We ran rev-vdW-DF2 on the elementary step CHOH* → COH* + H* on the Si-terminated (011) surface of IrSi (axes b < a < c) (remark: not checked against measurements) and found that its ΔE_rxn (species adsorbed separately) is 0.22 eV. We ran optB88-vdW//rev-vdW-DF2 on cleavage of oxygen from surface-bound OSiO, with SiO and O both staying adsorbed, on tetragonal MoSi2(112) terminated by silicon (remark: not checked against measurements; the surface itself rearranges) and found that its ΔE_rxn (species adsorbed separately) is 0.64 eV. We ran rev-vdW-DF2//r2SCAN+rVV10 on the reaction [C2H3O2]* + Hf(NMe2)4 → NMe2* + [C2H3O2]Hf(NMe2)3 (Hf(NMe2)4 = tetrakis(dimethylamido)hafnium) at a full inhibitor layer of acetic acid (bound by AcOH + NH2* → C2H3O2* + NH3; 4.3 per nm²) on amorphous Si3N4 film surface with NH2 and NH site densities of 4.3 and 4.3 nm⁻², respectively (1.16 nm² periodic slab model) (remark: not checked against measurements; its edge-sharing tetrahedra may be unusually reactive; one patch of a glass that a learned potential made; the slab has a lower form) and found that its reaction energy with the products still adsorbed, referenced to the separated reactants is -1.08 eV and its overall energy change of reaction from isolated reactants to isolated products is -0.55 eV. We ran RPBE//rev-vdW-DF2 on the reaction Si2H6* → SiH3SiH2* + H* on Rh(111) precovered with 1.9 acac per nm² (1.57 nm² cell, acac: acetylacetonate) (remark: not checked against measurements; an adsorbed state may be short-lived; only a state on top of the layer, and a chemisorbed one may have been missed; it may split as it lands; a bond is so stretched that an adsorbate may be little more than its pieces) and found that its ΔE_rxn (species adsorbed separately) is -3.15 eV. When the reaction Ru(CH2CHCH2)2(cod)* → Ru(CH2CHCH2)(cod)* + CH2CHCH2* on Ru(0001) (cod: 1,5-cyclooctadiene) is calculated with RPBE//rev-vdW-DF2 (remark: this method puts whole depositions too far uphill), the ΔE_rxn (species adsorbed separately) is -1.31 eV. We ran r2SCAN+rVV10//rev-vdW-DF2 on splitting of chemisorbed CH3CH2CH2 into adsorbed CH3CHCH2 and a hydrogen adatom on Si-terminated NbSi2(10-12) (remark: not checked against measurements) and found that its ΔE_rxn (species adsorbed separately) is 0.19 eV. When the reaction EtI → C2H4* + I* + H* (in which further bonds part too; EtI = iodoethane) on bare W(110) (1.13 nm² cell) is calculated with RPBE//r2SCAN+rVV10 (remark: not checked against measurements; other bonds change too), the reaction energy with the products still adsorbed, referenced to the separated reactants is -2.61 eV. When the elementary step HN(CH3)2* → CH3NHCH2* + H* on the Si-terminated (011) surface of MnP-type RhSi (axes b < a < c) is calculated with RPBE//rev-vdW-DF2 (remark: not checked against measurements), the ΔE_rxn (species adsorbed separately) is 0.68 eV. When the reaction H* + H* → H2(g) (recombinative desorption) with one atom from each of two neighbouring top atoms that aren't dimerised (SiH-H and SiH-H) on H-terminated Si(001)-(2×1) under −3.0% biaxial strain (2.22 nm² simulation cell) is calculated with rev-vdW-DF2//r2SCAN+rVV10 (remark: not checked against measurements), the net reaction energy to the desorbed, separated products is 0.09 eV, the E_rxn, adsorbed final state, no desorption is 0.05 eV and the E_des of the gaseous product is 0.04 eV. We ran rev-vdW-DF2 on the reaction NiF* → Ni* + F* on Si-terminated NiSi2(111) (remark: this method puts whole depositions too far uphill) and found that its ΔE_rxn (species adsorbed separately) is -1.60 eV. We ran optB88-vdW//rev-vdW-DF2 on cleavage of bromine from surface-bound SiBr3, with SiBr2 and Br both staying adsorbed, on C54-TiSi2(111) terminated by silicon (remark: not checked against measurements) and found that its ΔE_rxn (species adsorbed separately) is -0.02 eV. When the reaction P=O + H2O → P(OH)-OH of one molecule with one P=O bond in phosphosilicate glass with one P to eight Si (modelled as Si32P4O74) (mean over 3 typical bonds) is calculated with PBE0-D3(BJ) on r2SCAN+rVV10 geometries (remark: the same calculation in r2SCAN+rVV10 missed its lab check on reaction energies; the glass is a bond-switching model), the ΔE_rxn (vs. free molecule + empty glass, negative = favourable) is 0.44 eV. When *AlHI → *AlH + *I on the Al/Ir-terminated IrAl(110) facet is calculated with optB88-vdW//rev-vdW-DF2 (remark: this method puts whole depositions too far uphill; a bond is so stretched that an adsorbate may be little more than its pieces), the ΔE_rxn (species adsorbed separately) is 0.21 eV. When the reaction MoCl5 → MoCl4* + Cl* (with one of the surface's O pulled off it and onto the Mo) on OH-terminated amorphous TiO2 (4.1 OH nm⁻²) (1.46 nm² periodic slab model) is calculated with optB88-vdW//r2SCAN+rVV10 (remark: not checked against measurements; one patch of a glass that a learned potential made; other bonds change too), the reaction energy with the products still adsorbed, referenced to the separated reactants is -1.94 eV. We ran RPBE//r2SCAN+rVV10 on the reaction SiMe2(nBu)(NMe2) → C8H20NSi* + H* (by C-H scission, with the H going to the surface's N; SiMe2(nBu)(NMe2) = butyl(dimethylamino)dimethylsilane) on bare TiN(100) (1.16 nm² cell) (remark: not checked against measurements) and found that its reaction energy with the products still adsorbed, referenced to the separated reactants is 2.02 eV. We ran rev-vdW-DF2//r2SCAN+rVV10 on the reaction [C4H9S]* + HfCp(NMe2)3 → NMe2* + [C4H9S]Hf(C5H5)(NMe2)2 (HfCp(NMe2)3 = (cyclopentadienyl)tris(dimethylamido)hafnium) at a full inhibitor layer of butanethiol (bound by BuSH + OH* → C4H9S* + H2O; 3.3 per nm²), less one molecule per cell, on OH-terminated amorphous HfO2 (6.7 OH nm⁻²) (1.19 nm² periodic slab model) (remark: not checked against measurements; one patch of a glass that a learned potential made; the separated products may be too high) and found that its overall energy change of reaction from isolated reactants to isolated products is 1.32 eV.